Computed values

Crystal; Case; Theory; Remark; Shortest edge of the pseudocubic cell [Å]; Middle edge of the pseudocubic cell [Å]; Longest edge of the pseudocubic cell [Å]
antipolar orthorhombic (Pbca) Hf0.5Zr0.5O2 with Be on 3.12% of the cation sites and compensating vacancies on 1.56% of the O sites; clamped to the polar phase's (001) plane at +2% biaxial strain, in its own lowest orientation, one quasi-random Zr16Hf15BeO63 cell; r2SCAN+rVV10; not checked against measurements; 4.936; 5.139; 5.349